Simulation summary

When Ti2VC3 (I4/mmm) is calculated with HSE06, the calculated band gap is 0.0 eV.
When CdZn<sub>3</sub>Hg<sub>2</sub>S<sub>2</sub>Se<sub>4</sub> (P1, triclinic) is calculated with PET-OMat-S+D3(BJ) (machine-learned potential), the Hill-averaged shear modulus G<sub>H</sub> is 20.05 GPa, the E<sub>Hill</sub> is 53.92 GPa, the frequency of the highest optical mode at Γ in the computed cell is 303.6 cm⁻¹, the alloy formation enthalpy from the Cm parent compounds HgZn<sub>2</sub>SSe<sub>2</sub> and HgCd<sub>2</sub>SSe<sub>2</sub> is 2.118 meV atom⁻¹, the Poisson's ratio from the Hill-averaged bulk and shear moduli is 0.344 and the polycrystalline P-wave velocity is 3.708 km s⁻¹.